Formula, Space group, Method, Calculated band gap [eV]
C2H9N4Te4P, Cc, PBEsol+D3, 1.15
Hf2NbVN4, Cm, r2SCAN+SOC, 0.00
RuIrCo, Pmm2, PBEsol+DMFT, 0.00
Sr2TiPtO6, Fm-3m, sX-LDA, 2.66